Relaxed structures from a DFT study of these cases:
- an O vacancy with added H near the interface of amorphous La2O3 on amorphous SiO2
- an O vacancy near the interface of amorphous La2O3 on amorphous SiO2

They can include metastable forms and reference structures, such as a clean host or a free molecule. Learned potentials proposed many of the starting structures, and made any amorphous part.

A periodic cell (HLa36O123Si35, charge +4, net moment 1 μB), relaxed in r2SCAN:
195
Lattice="11 0 0 0 11 0 0 0 26.0342" pbc="T T T"
O 1.3 5.425 0.236
Si 1.371 3.806 0.279
O 5.675 8.039 0.281
O 0.964 8.169 0.33
La 1.37 0.745 0.487
O 7.416 10.842 0.61
La 8.788 2.979 0.669
La 10.182 6.629 0.745
O 9.998 0.383 0.811
O 2.782 3.309 0.962
O 0.159 3.137 1.109
O 3.054 10.317 1.12
La 2.913 7.127 1.331
O 6.025 3.261 1.593
O 8.812 5.032 2.097
La 7.22 8.949 2.385
O 5.413 10.524 2.398
O 0.914 5.942 2.48
O 9.542 8.29 2.529
O 8.686 2.04 2.768
La 6.563 5.256 2.83
O 4.158 5.768 2.915
O 1.352 0.722 3.077
La 6.472 1.501 3.263
La 10.054 10.984 3.253
La 2.953 3.812 3.362
O 2.672 8.244 3.413
La 3.259 10.536 3.488
La 9.875 3.887 3.985
O 6.457 7.47 4.022
La 0.24 7.52 4.159
O 4.185 2.058 4.301
O 7.912 10.368 4.258
O 7.016 3.84 4.546
O 1.155 3.617 4.785
O 10.13 1.656 4.998
La 4.097 7.147 4.955
O 0.062 9.58 5.099
O 10.13 5.725 5.535
O 5.916 1.131 5.629
O 3.7 4.912 5.587
La 1.254 1.44 5.771
La 7.536 8.592 5.993
O 1.839 7.311 6.058
O 2.863 10.603 6.114
La 5.417 3.518 6.249
La 8.415 1.12 6.352
La 1.473 5.062 6.728
O 5.385 8.249 6.793
La 1.263 9.252 7.105
O 7.391 10.411 7.543
O 8.626 3.081 7.59
La 4.898 10.577 7.56
O 10.543 0.373 7.705
O 1.593 2.741 7.678
La 8.829 5.627 7.748
O 8.954 7.978 7.766
O 6.229 4.995 8.035
O 5.104 2.017 8.259
O 10.927 5.16 8.547
O 3.092 9.094 8.611
O 2.913 5.351 8.849
La 4.714 6.867 8.978
La 10.584 2.683 9.068
La 9.263 9.941 9.14
La 3.22 2.896 9.369
La 7.018 3.036 9.358
O 4.958 9.393 9.838
O 8.864 1.392 10.082
O 8.53 4.664 10.115
La 1.192 5.897 10.45
O 0.227 8.95 10.436
O 1.162 3.566 10.659
La 2.46 9.706 10.843
O 2.638 1.098 10.857
O 6.099 6.747 11.032
O 3.124 7.271 11.142
O 8.411 9.808 11.382
O 4.131 3.796 11.53
O 6.466 2.362 11.648
La 6.33 8.852 11.695
La 8.071 5.42 12.153
La 8.524 1.184 12.286
Si 5.366 3.233 12.441
H 5.006 10.959 12.469
La 1.976 2.551 12.551
O 10.601 6.303 12.612
La 10.211 8.795 12.668
La 4.182 6.139 12.821
O 0.016 1.424 12.986
O 5.998 4.548 13.121
O 1.875 5.069 13.061
O 1.513 9.62 13.094
O 8.844 3.4 13.21
O 8.087 7.695 13.321
O 4.589 2.214 13.516
Si 4.798 0.625 13.793
Si 0.541 5.651 13.786
O 5.606 7.867 13.834
O 9.542 10.662 14.03
O 3.382 0.109 14.332
Si 10.628 0.783 14.447
Si 2.06 10.151 14.509
O 6.154 0.346 14.62
O 10.755 4.505 14.63
Si 7.052 7.8 14.593
Si 9.453 3.512 14.706
O 0.965 6.851 14.843
O 0.94 0.133 15.186
O 9.945 2.049 15.249
O 3.508 6.31 15.389
O 2.541 8.875 15.378
O 7.315 9.149 15.451
O 7.321 6.558 15.589
O 8.277 4.118 15.65
Si 2.225 7.334 15.744
Si 6.718 10.547 15.964
O 5.624 4.71 16.148
Si 7.208 5.129 16.339
Si 4.217 5.363 16.592
O 7.85 0.417 16.703
O 3.096 4.252 16.939
O 5.439 10.35 16.922
O 2.073 7.279 17.348
O 0.936 2.902 17.763
O 4.469 6.373 17.828
O 7.58 5.193 17.924
Si 8.273 1.188 18.065
O 9.877 1.363 18.174
O 7.548 2.631 18.151
Si 2.362 3.521 18.192
Si 3.335 7.406 18.39
O 3.908 8.894 18.444
Si 5.153 9.903 18.456
O 3.369 2.356 18.67
Si 10.727 2.593 18.806
O 9.725 3.871 18.939
Si 8.106 3.98 18.873
O 6.502 9.191 19.051
O 4.76 0.202 19.333
O 7.793 0.401 19.381
O 1.98 4.56 19.381
Si 3.712 1.306 19.848
O 2.894 6.952 19.849
Si 7.573 9.95 20.013
O 0.34 2.239 20.275
O 9.024 9.263 20.253
O 2.374 0.567 20.377
O 7.543 4.079 20.393
Si 2.509 5.546 20.538
O 4.364 2.17 21.064
O 3.822 4.834 21.149
Si 1.042 1.07 21.159
O 0.327 8.273 21.218
Si 10.228 9.454 21.34
O 10.972 10.875 21.265
O 6.8 10.134 21.421
O 1.463 5.956 21.72
Si 4.368 3.538 21.913
Si 7.414 3.822 21.972
Si 1.322 7.501 22.23
O 2.849 8.111 22.25
O 5.854 3.849 22.44
O 8.002 2.378 22.477
O 1.546 1.62 22.615
O 8.123 5.014 22.799
O 9.519 9.372 22.79
Si 6.282 10.108 22.906
O 4.73 9.714 23.16
O 3.485 3.345 23.277
Si 3.879 8.352 23.441
O 6.364 0.566 23.617
Si 2.409 2.228 23.838
O 4.949 7.194 23.785
O 0.819 7.725 23.765
O 7.134 9.056 23.802
Si 7.563 1.657 23.866
Si 8.709 8.698 23.97
O 8.935 7.12 24.13
Si 8.28 5.632 24.269
O 8.802 0.852 24.578
O 1.364 3.039 24.829
O 3.054 8.606 24.844
O 0.987 10.308 24.753
O 3.314 1.327 24.854
O 7.02 2.712 24.944
Si 1.353 8.787 24.924
O 6.84 5.86 25.046
O 9.252 4.876 25.278
Si 5.507 6.788 25.276
O 9.162 9.283 25.419
La 4.883 3.496 25.646
O 4.453 5.761 25.947
Si 8.842 10.827 25.881
La 4.902 10.426 26.009

A periodic cell (HLa36O123Si35, net moment 1 μB), relaxed in r2SCAN:
195
Lattice="11 0 0 0 11 0 0 0 26.0342" pbc="T T T"
O 4.577 5.764 0.036
Si 1.361 3.889 0.065
La 4.864 10.453 0.091
O 5.713 8.101 0.279
O 0.926 8.189 0.359
La 1.31 0.87 0.496
O 7.382 10.836 0.57
O 9.947 0.433 0.822
La 8.707 2.983 0.775
O 2.721 3.334 0.833
O 0.109 3.295 0.901
La 10.314 6.421 0.903
O 2.986 10.465 1.131
La 2.806 7.021 1.41
O 6.095 3.245 1.513
O 8.771 4.947 2.201
O 5.359 10.548 2.448
O 9.463 8.244 2.546
La 7.204 8.962 2.452
O 0.897 6.115 2.598
La 6.428 5.311 2.747
O 8.579 2.015 2.844
O 1.262 0.929 2.948
O 4.068 5.669 2.942
La 10.025 0.011 3.296
La 2.649 3.764 3.337
La 6.321 1.532 3.396
O 2.839 8.296 3.38
La 3.097 10.61 3.526
O 6.383 7.459 4.012
O 4.024 2.147 4.086
La 0.072 7.501 4.227
La 9.521 3.836 4.284
O 7.905 10.208 4.387
O 6.888 4.025 4.506
O 0.912 3.596 4.88
O 0.352 9.783 4.85
La 4.009 7.09 4.958
O 10.026 1.564 5.074
O 3.527 4.85 5.601
O 6.332 1.414 5.722
O 9.929 5.741 5.65
La 1.171 1.41 5.847
O 1.764 7.26 5.984
La 7.47 8.511 6.039
O 2.913 10.689 6.134
La 5.297 3.441 6.17
La 8.396 0.966 6.53
La 1.393 5.058 6.72
O 5.304 8.124 6.889
La 1.17 9.251 7.056
O 8.696 3.152 7.52
O 9.299 8.088 7.495
O 1.514 2.758 7.727
O 7.328 10.2 7.676
La 4.808 10.425 7.749
O 10.663 0.232 7.755
La 8.823 5.714 7.834
O 6.166 4.945 8.088
O 5.004 1.956 8.272
O 10.889 5.217 8.593
O 2.861 9.118 8.55
O 2.863 5.358 8.848
La 4.678 6.829 8.993
La 10.531 2.758 9.114
La 6.977 2.994 9.239
La 9.321 9.796 9.173
La 3.193 2.934 9.344
O 8.82 1.355 9.967
O 5.085 9.397 9.997
O 8.593 4.468 10.114
La 1.145 5.984 10.444
O 0.252 8.817 10.487
O 1.147 3.606 10.7
La 2.579 9.653 10.736
O 2.684 1.121 10.858
O 5.979 6.565 11.1
O 3.094 7.24 11.121
O 4.155 3.801 11.541
O 8.536 9.942 11.483
O 6.51 2.417 11.599
La 6.49 8.77 11.567
La 8.079 5.416 12.046
La 8.564 1.202 12.198
Si 5.406 3.245 12.428
H 5.163 10.934 12.437
La 2.024 2.542 12.515
O 10.688 6.263 12.639
La 10.257 8.764 12.643
La 4.242 6.141 12.77
O 0.009 1.468 12.942
O 1.578 9.621 13.066
O 8.88 3.438 13.224
O 6.024 4.522 13.18
O 1.949 5.016 13.187
O 8.19 7.609 13.386
O 4.654 2.184 13.487
Si 4.893 0.601 13.737
Si 0.598 5.63 13.828
O 5.675 7.863 13.829
O 9.6 10.676 14.069
O 3.499 0.053 14.304
Si 10.666 0.82 14.406
Si 2.12 10.179 14.456
O 6.229 0.371 14.626
Si 7.106 7.779 14.583
Si 9.48 3.534 14.708
O 10.764 4.547 14.718
O 1.008 6.855 14.883
O 1.043 0.233 15.109
O 9.999 2.076 15.254
O 3.572 6.383 15.42
O 2.532 8.93 15.413
O 7.386 9.138 15.445
O 8.293 4.104 15.684
O 7.316 6.58 15.665
Si 2.262 7.378 15.749
Si 6.77 10.528 15.931
O 5.641 4.705 16.196
Si 7.232 5.13 16.349
Si 4.25 5.409 16.595
O 7.865 0.388 16.747
O 3.098 4.32 16.936
O 5.468 10.3 16.868
O 2.112 7.316 17.364
O 0.975 2.908 17.75
O 7.608 5.183 17.943
O 4.502 6.389 17.863
Si 8.308 1.172 18.083
O 9.915 1.353 18.164
O 7.583 2.615 18.179
Si 2.384 3.565 18.178
Si 3.366 7.425 18.407
Si 5.201 9.909 18.411
O 3.95 8.911 18.485
O 3.419 2.414 18.634
Si 10.767 2.585 18.786
O 9.769 3.862 18.925
Si 8.145 3.973 18.879
O 6.556 9.21 19.007
O 4.829 0.248 19.241
O 7.862 0.402 19.423
O 1.975 4.585 19.379
Si 3.766 1.327 19.779
O 2.907 6.967 19.86
Si 7.6 9.94 20.021
O 2.425 0.555 20.25
O 0.387 2.218 20.247
O 9.044 9.23 20.248
O 7.612 4.089 20.4
Si 2.525 5.559 20.547
O 4.408 2.168 21.01
Si 1.109 1.024 21.089
O 3.848 4.824 21.101
O 0.331 8.231 21.224
O 0.039 10.827 21.164
Si 10.255 9.432 21.334
O 6.781 10.088 21.398
O 1.495 5.957 21.741
Si 4.401 3.532 21.877
Si 7.458 3.83 21.983
Si 1.335 7.504 22.274
O 2.859 8.115 22.273
O 5.883 3.864 22.381
O 1.654 1.527 22.527
O 8.031 2.377 22.462
O 8.154 5.021 22.804
O 9.542 9.432 22.773
Si 6.296 10.088 22.908
O 4.745 9.698 23.146
O 3.504 3.321 23.21
Si 3.861 8.374 23.496
O 6.391 0.565 23.553
Si 2.46 2.171 23.784
O 4.888 7.185 23.848
O 0.817 7.775 23.777
O 7.167 9.027 23.757
Si 7.572 1.661 23.861
O 9.003 7.135 24.02
Si 8.752 8.71 23.959
Si 8.32 5.677 24.273
O 8.802 0.852 24.559
O 1.357 2.968 24.685
O 3.374 1.31 24.8
O 0.953 10.343 24.764
O 7.001 2.726 24.897
O 3.031 8.671 24.87
O 6.88 5.963 25
Si 1.322 8.828 24.98
O 9.224 4.883 25.298
Si 5.534 6.827 25.325
O 9.174 9.313 25.394
La 4.866 3.483 25.697
O 1.38 5.465 25.918
Si 8.821 10.841 25.881

A periodic cell (HLa36O123Si35, net moment 1 μB), relaxed in r2SCAN:
195
Lattice="11 0 0 0 11 0 0 0 26.0342" pbc="T T T"
Si 1.325 3.888 0.096
La 4.862 10.454 0.062
O 5.691 8.101 0.271
O 0.882 8.196 0.33
La 1.291 0.845 0.479
O 7.357 10.84 0.562
O 9.919 0.44 0.826
La 8.672 2.988 0.811
O 0.074 3.266 0.916
O 2.695 3.345 0.856
La 10.281 6.451 0.959
O 2.976 10.401 1.087
La 2.757 7.064 1.402
O 6.02 3.279 1.574
O 8.739 4.976 2.22
O 5.347 10.575 2.444
La 7.209 9.014 2.474
O 0.84 6.122 2.641
O 9.501 8.35 2.659
La 6.414 5.341 2.818
O 1.222 0.865 2.905
O 8.529 2.011 2.878
O 4.071 5.786 2.928
La 10.011 0.023 3.295
La 2.722 3.874 3.328
O 2.62 8.29 3.411
La 6.279 1.563 3.472
La 3.103 10.592 3.477
O 6.364 7.516 4.02
O 3.889 2.137 4.17
La 9.608 3.912 4.265
La 0.182 7.584 4.314
O 7.87 10.286 4.391
O 6.855 4.001 4.54
O 0.997 3.652 4.848
O 10.115 1.659 5.035
La 3.979 7.234 5.005
O 0.347 9.901 5.019
O 3.602 4.977 5.593
La 1.265 1.501 5.685
O 10.003 5.746 5.656
O 6.233 1.392 5.807
O 3.159 10.366 5.927
La 7.454 8.502 6.054
O 1.794 7.394 6.202
La 5.303 3.509 6.263
La 8.422 0.99 6.444
La 1.492 5.074 6.797
O 5.291 8.101 6.91
La 1.329 9.525 7.108
O 8.701 3.109 7.521
O 9.161 8.02 7.534
O 1.546 2.701 7.63
O 7.382 10.253 7.645
La 4.905 10.551 7.622
O 10.569 0.29 7.743
La 8.877 5.677 7.872
O 6.319 4.98 8.035
O 5.059 2.014 8.313
O 10.956 5.1 8.628
O 2.748 10.789 8.69
O 2.922 5.316 8.793
La 10.538 2.649 9.031
La 4.819 6.649 8.977
La 9.319 9.8 9.132
La 7.013 2.976 9.29
La 3.069 2.273 9.417
O 4.969 9.15 9.812
O 8.805 1.354 9.988
O 8.595 4.47 10.134
O 0.324 8.966 10.376
La 1.316 5.705 10.466
O 1.205 3.338 10.7
La 2.617 9.683 10.751
O 6.04 6.509 11.096
O 3.127 7.161 11.073
O 2.848 0.961 11.353
O 8.491 9.915 11.429
O 4.117 3.716 11.52
La 6.462 8.733 11.476
O 6.477 2.329 11.605
La 8.109 5.405 12.071
La 8.549 1.159 12.208
Si 5.373 3.188 12.41
H 5.195 10.899 12.43
La 10.273 8.741 12.54
O 10.668 6.242 12.641
La 2.027 2.53 12.702
La 4.27 6.112 12.751
O 10.983 1.414 12.929
O 6.01 4.476 13.137
O 1.942 5.03 13.123
O 1.592 9.536 13.057
O 8.866 3.393 13.223
O 8.191 7.644 13.337
O 4.659 2.157 13.531
Si 4.893 0.563 13.724
Si 0.591 5.607 13.81
O 5.681 7.862 13.778
O 9.616 10.586 14.052
O 3.53 10.972 14.32
Si 10.662 0.75 14.385
Si 2.135 10.121 14.436
Si 7.112 7.783 14.54
O 6.24 0.339 14.611
Si 9.493 3.474 14.694
O 10.814 4.448 14.663
O 1.001 6.785 14.904
O 1.065 0.201 15.068
O 9.988 2.006 15.238
O 3.58 6.341 15.407
O 2.516 8.878 15.416
O 7.366 9.107 15.462
O 7.333 6.543 15.585
O 8.338 4.088 15.684
Si 2.262 7.327 15.747
Si 6.769 10.514 15.926
O 5.666 4.683 16.178
Si 7.257 5.116 16.319
Si 4.27 5.375 16.583
O 7.87 0.379 16.734
O 3.124 4.277 16.926
O 5.473 10.313 16.877
O 2.122 7.261 17.362
O 0.979 2.889 17.741
O 4.52 6.358 17.848
O 7.624 5.187 17.919
Si 8.302 1.172 18.07
O 9.909 1.348 18.166
O 7.586 2.62 18.169
Si 2.388 3.547 18.172
Si 3.382 7.394 18.392
Si 5.193 9.899 18.41
O 3.952 8.885 18.453
O 3.409 2.398 18.659
Si 10.767 2.579 18.779
O 9.776 3.863 18.908
Si 8.153 3.979 18.866
O 6.542 9.202 19.021
O 4.801 0.221 19.257
O 7.838 0.407 19.408
O 1.969 4.588 19.35
Si 3.749 1.307 19.801
O 2.936 6.952 19.855
Si 7.585 9.951 20.022
O 0.382 2.221 20.245
O 2.404 0.544 20.277
O 9.03 9.247 20.251
O 7.63 4.098 20.395
Si 2.516 5.55 20.529
O 4.396 2.143 21.034
Si 1.089 1.032 21.106
O 3.821 4.795 21.097
O 0.32 8.247 21.203
O 0.011 10.845 21.197
Si 10.237 9.44 21.341
O 6.774 10.117 21.402
O 1.476 5.961 21.71
Si 4.391 3.519 21.883
Si 7.454 3.839 21.98
Si 1.321 7.506 22.246
O 2.843 8.119 22.249
O 5.876 3.873 22.36
O 1.634 1.555 22.539
O 8.011 2.385 22.474
O 8.143 5.016 22.826
O 9.523 9.406 22.778
Si 6.272 10.11 22.905
O 4.719 9.714 23.134
O 3.507 3.323 23.228
Si 3.842 8.381 23.474
O 6.358 0.584 23.562
O 0.795 7.763 23.75
Si 2.444 2.19 23.798
O 4.884 7.205 23.825
O 7.141 9.055 23.764
Si 7.546 1.674 23.873
Si 8.719 8.711 23.97
O 8.944 7.136 24.055
Si 8.28 5.668 24.303
O 8.778 0.856 24.556
O 1.345 2.992 24.7
O 0.925 10.338 24.734
O 3.346 1.317 24.817
O 3.001 8.661 24.844
O 6.977 2.727 24.926
Si 1.293 8.821 24.948
O 6.819 5.927 25.007
O 9.184 4.895 25.343
Si 5.491 6.83 25.315
O 9.151 9.319 25.402
La 4.841 3.512 25.722
Si 8.797 10.849 25.879
O 1.324 5.468 25.975
O 4.49 5.789 26.031

A periodic cell (HLa36O123Si35, charge -1), relaxed in r2SCAN:
195
Lattice="11 0 0 0 11 0 0 0 26.0342" pbc="T T T"
Si 1.36 3.893 0.061
La 4.89 10.453 0.084
O 5.702 8.1 0.273
O 0.941 8.21 0.343
La 1.319 0.865 0.499
O 7.397 10.819 0.572
O 9.962 0.424 0.819
La 8.721 2.995 0.773
O 2.726 3.343 0.821
O 0.12 3.283 0.904
La 10.32 6.456 0.906
O 3.006 10.46 1.111
La 2.813 7.041 1.4
O 6.086 3.279 1.513
O 8.787 4.967 2.177
O 5.369 10.556 2.431
O 9.48 8.273 2.537
La 7.212 8.977 2.49
O 0.911 6.12 2.572
O 8.58 2.029 2.824
La 6.451 5.346 2.751
O 1.24 0.857 2.933
O 4.091 5.717 2.904
La 2.695 3.805 3.329
La 10.008 10.999 3.298
La 6.314 1.57 3.388
O 2.785 8.305 3.391
La 3.138 10.628 3.507
O 3.971 2.074 3.997
O 6.373 7.47 4.026
La 9.567 3.867 4.24
La 0.126 7.523 4.233
O 7.886 10.223 4.384
O 6.912 4.065 4.493
O 0.937 3.612 4.831
O 0.243 9.78 4.939
O 10.037 1.598 5.047
La 4 7.116 4.966
O 3.552 4.855 5.526
O 9.929 5.793 5.589
O 6.338 1.492 5.677
La 1.19 1.418 5.774
O 1.763 7.284 6.021
La 7.434 8.49 6.095
O 2.893 10.676 6.123
La 5.348 3.517 6.222
La 8.383 0.971 6.487
La 1.427 5.043 6.735
O 5.278 8.164 6.85
La 1.216 9.294 7.118
O 8.723 3.078 7.576
O 7.302 10.248 7.63
O 1.544 2.701 7.661
O 10.609 0.255 7.82
La 8.783 5.609 7.803
O 8.997 7.964 7.79
La 4.817 10.434 7.798
O 6.264 4.938 7.975
O 5.078 1.985 8.276
O 10.887 5.087 8.545
O 2.888 9.126 8.572
O 2.883 5.268 8.718
La 10.595 2.616 9.091
La 4.614 6.898 9.058
La 9.257 9.849 9.241
La 3.207 2.912 9.328
La 7.01 3.016 9.29
O 5.161 9.303 9.9
O 8.799 1.381 10.074
O 8.49 4.707 10.113
La 1.074 5.862 10.437
O 0.112 8.786 10.493
O 1.165 3.526 10.664
O 2.663 1.067 10.788
La 2.618 9.595 10.841
O 2.971 7.084 10.886
O 5.967 6.672 11.117
O 4.129 3.826 11.466
O 8.46 9.881 11.484
O 6.616 2.725 11.621
La 6.274 8.933 11.802
La 7.902 5.38 12.142
La 8.455 1.197 12.297
Si 5.346 3.323 12.431
La 2.099 2.46 12.512
H 4.029 8.739 12.476
O 10.659 6.273 12.614
La 10.238 8.784 12.68
La 4.147 6.298 12.765
O 10.99 1.546 12.938
O 1.46 9.676 13.051
O 1.904 5.006 13.165
O 8.822 3.448 13.293
O 5.846 4.618 13.25
O 4.667 2.15 13.356
O 8.204 7.592 13.4
Si 5.003 0.483 13.482
Si 0.57 5.648 13.807
O 5.727 7.645 14.013
O 3.477 0.14 14.128
O 9.604 10.736 14.063
Si 10.689 0.872 14.395
Si 2.154 10.243 14.381
O 6.148 0.505 14.742
O 10.726 4.609 14.741
Si 7.181 7.753 14.659
Si 9.475 3.558 14.752
O 1.002 6.903 14.835
O 1.07 0.287 15.078
O 10.027 2.109 15.282
O 2.547 8.98 15.346
O 3.529 6.408 15.422
O 7.389 9.204 15.379
Si 2.248 7.444 15.711
O 8.305 4.108 15.764
O 7.539 6.643 15.804
Si 6.732 10.569 15.917
O 5.69 4.84 16.221
Si 7.291 5.183 16.42
Si 4.262 5.48 16.589
O 7.859 0.371 16.772
O 5.484 10.228 16.905
O 3.152 4.353 16.964
O 2.086 7.415 17.333
O 0.99 2.937 17.737
O 4.477 6.476 17.854
O 7.624 5.188 18.024
Si 8.326 1.164 18.08
O 9.935 1.359 18.149
O 7.601 2.606 18.21
Si 2.413 3.568 18.167
Si 3.322 7.486 18.396
Si 5.211 9.906 18.447
O 3.423 2.388 18.607
O 3.919 8.959 18.569
Si 10.79 2.584 18.773
Si 8.163 3.955 18.916
O 9.787 3.852 18.961
O 6.549 9.197 19.076
O 4.878 0.27 19.264
O 7.911 0.393 19.433
O 2.008 4.547 19.405
Si 3.789 1.335 19.772
O 2.837 6.975 19.828
Si 7.621 9.944 20.038
O 0.42 2.199 20.227
O 2.463 0.546 20.264
O 9.055 9.211 20.261
O 7.617 4.062 20.434
Si 2.533 5.565 20.54
O 4.405 2.215 20.991
Si 1.134 1.013 21.08
O 3.885 4.883 21.108
O 0.339 8.217 21.222
O 0.067 10.813 21.156
Si 10.271 9.425 21.334
O 6.837 10.147 21.429
O 1.505 5.944 21.747
Si 4.399 3.567 21.875
Si 7.453 3.814 22.012
Si 1.348 7.493 22.268
O 2.872 8.103 22.256
O 5.879 3.862 22.414
O 1.655 1.526 22.524
O 8.021 2.359 22.484
O 8.156 5.005 22.823
O 9.564 9.437 22.778
Si 6.308 10.1 22.918
O 4.755 9.698 23.111
O 3.477 3.351 23.189
Si 3.878 8.375 23.473
O 6.376 0.563 23.604
Si 2.458 2.185 23.775
O 4.917 7.197 23.823
O 0.832 7.777 23.769
O 7.179 9.036 23.764
Si 7.571 1.651 23.887
O 9.006 7.136 23.998
Si 8.765 8.713 23.955
Si 8.327 5.681 24.281
O 8.807 0.837 24.562
O 1.349 2.97 24.681
O 0.974 10.353 24.743
O 3.388 1.335 24.785
O 3.048 8.675 24.846
O 7.015 2.725 24.92
O 6.89 5.973 25.012
Si 1.341 8.838 24.962
O 9.242 4.899 25.303
Si 5.533 6.831 25.311
O 9.193 9.303 25.393
La 4.865 3.491 25.694
O 1.371 5.468 25.909
Si 8.835 10.828 25.887
O 4.553 5.77 26.021

A periodic cell (HLa36O123Si35, net moment 1 μB), relaxed in r2SCAN:
195
Lattice="11 0 0 0 11 0 0 0 26.0342" pbc="T T T"
O 4.56 5.773 0.018
Si 1.363 3.893 0.059
La 4.895 10.452 0.075
O 5.717 8.098 0.282
O 0.94 8.204 0.349
La 1.329 0.866 0.479
O 7.401 10.83 0.575
O 9.963 0.438 0.811
La 8.722 2.987 0.766
O 2.731 3.346 0.819
O 0.12 3.296 0.909
La 10.326 6.439 0.88
O 3.014 10.457 1.113
La 2.815 7.046 1.392
O 6.082 3.282 1.515
O 8.792 4.971 2.176
O 5.375 10.574 2.444
O 9.492 8.284 2.544
La 7.232 8.996 2.483
O 0.919 6.112 2.566
La 6.452 5.357 2.728
O 8.584 2.037 2.842
O 1.271 0.899 2.927
O 4.095 5.725 2.931
La 10.04 0.026 3.284
La 2.692 3.82 3.314
La 6.316 1.586 3.387
O 2.775 8.309 3.391
La 3.134 10.63 3.497
O 6.383 7.494 4.031
O 3.985 2.13 4.061
La 9.579 3.887 4.231
La 0.151 7.545 4.194
O 7.922 10.239 4.402
O 6.913 4.085 4.487
O 0.954 3.648 4.847
O 0.316 9.811 4.9
O 10.091 1.615 5.038
La 4.014 7.13 4.961
O 3.546 4.896 5.58
O 9.976 5.797 5.615
O 6.36 1.501 5.701
La 1.235 1.47 5.778
O 1.777 7.308 6.012
La 7.436 8.511 6.083
O 2.939 10.704 6.145
La 5.338 3.522 6.184
La 8.425 0.977 6.451
La 1.412 5.095 6.73
O 5.292 8.186 6.889
La 1.24 9.327 7.066
O 8.783 3.1 7.546
O 7.322 10.282 7.64
O 1.558 2.763 7.691
O 10.649 0.249 7.81
La 8.806 5.63 7.791
O 8.999 7.982 7.778
La 4.838 10.484 7.782
O 6.279 4.929 7.986
O 5.04 1.991 8.282
O 10.919 5.178 8.592
O 2.89 9.119 8.59
O 2.884 5.394 8.851
La 10.598 2.681 9.107
La 4.652 6.976 9.073
La 7.03 2.999 9.216
La 9.273 9.864 9.203
La 3.22 2.976 9.338
O 5.156 9.335 9.944
O 8.829 1.355 10.043
O 8.542 4.644 10.089
La 1.14 5.941 10.446
O 0.176 8.787 10.511
O 1.182 3.583 10.684
O 2.682 1.107 10.793
La 2.516 9.673 10.771
O 6.026 6.668 11.133
O 3.097 7.277 11.119
O 6.625 2.742 11.55
O 4.127 3.848 11.537
O 8.476 9.813 11.452
La 6.304 8.934 11.786
La 7.954 5.339 12.1
H 5.96 0.315 12.245
La 8.447 1.167 12.247
Si 5.382 3.283 12.418
La 2.067 2.494 12.519
O 10.645 6.262 12.62
La 10.226 8.755 12.687
La 4.191 6.157 12.808
O 0.025 1.472 12.935
O 1.511 9.61 13.048
O 1.9 5.005 13.178
O 4.7 2.067 13.3
O 8.838 3.396 13.257
O 5.899 4.543 13.283
O 8.135 7.584 13.37
Si 4.931 0.427 13.492
Si 0.553 5.633 13.816
O 5.639 7.744 13.956
O 9.566 10.7 14.034
O 3.422 0.158 14.164
Si 10.665 0.819 14.388
Si 2.123 10.198 14.405
O 6.138 0.272 14.616
Si 7.107 7.722 14.627
Si 9.46 3.514 14.731
O 10.706 4.577 14.725
O 0.985 6.881 14.846
O 1.008 0.186 15.106
O 10.02 2.069 15.259
O 2.582 8.931 15.331
O 3.523 6.355 15.419
O 7.385 9.101 15.457
O 8.267 4.04 15.724
O 7.407 6.536 15.697
Si 2.247 7.401 15.714
Si 6.711 10.484 15.915
O 5.629 4.731 16.227
Si 7.232 5.097 16.382
Si 4.224 5.417 16.608
O 7.803 0.386 16.706
O 5.452 10.216 16.901
O 3.087 4.319 16.968
O 2.078 7.377 17.328
O 0.959 2.888 17.739
O 4.457 6.424 17.856
Si 8.28 1.142 18.044
O 7.597 5.152 17.976
O 9.889 1.33 18.115
O 7.555 2.581 18.199
Si 2.37 3.531 18.185
Si 3.308 7.444 18.401
Si 5.186 9.876 18.45
O 3.402 2.369 18.617
O 3.902 8.918 18.556
Si 10.747 2.543 18.764
O 9.752 3.818 18.938
Si 8.13 3.932 18.898
O 6.522 9.157 19.068
O 4.847 0.238 19.262
O 7.868 0.344 19.378
O 1.961 4.514 19.417
Si 3.769 1.311 19.781
O 2.811 6.94 19.828
Si 7.602 9.909 20.024
O 0.369 2.158 20.22
O 2.438 0.53 20.269
O 9.042 9.191 20.253
O 7.594 4.061 20.417
Si 2.504 5.532 20.546
O 4.399 2.184 20.997
Si 1.107 0.994 21.083
O 3.864 4.849 21.091
O 0.325 8.19 21.226
O 0.053 10.784 21.167
Si 10.256 9.397 21.334
O 6.827 10.126 21.418
O 1.492 5.921 21.762
Si 4.389 3.544 21.869
Si 7.441 3.814 21.999
Si 1.337 7.473 22.274
O 2.864 8.081 22.261
O 5.867 3.854 22.406
O 1.633 1.526 22.52
O 8.012 2.361 22.474
O 8.141 5.007 22.814
O 9.546 9.41 22.775
Si 6.301 10.087 22.91
O 4.748 9.685 23.111
O 3.472 3.338 23.189
Si 3.871 8.362 23.476
O 6.374 0.553 23.591
Si 2.447 2.176 23.769
O 4.91 7.186 23.839
O 0.823 7.767 23.776
O 7.167 9.027 23.768
Si 7.566 1.647 23.874
O 8.994 7.126 24.031
Si 8.752 8.702 23.963
Si 8.315 5.665 24.279
O 8.805 0.837 24.553
O 1.346 2.962 24.685
O 0.966 10.345 24.747
O 3.374 1.321 24.782
O 3.042 8.668 24.85
O 7.008 2.713 24.917
O 6.878 5.945 25.018
Si 1.335 8.83 24.962
O 9.233 4.876 25.295
Si 5.536 6.827 25.323
O 9.187 9.305 25.395
La 4.868 3.497 25.677
O 1.377 5.468 25.901
Si 8.836 10.834 25.88
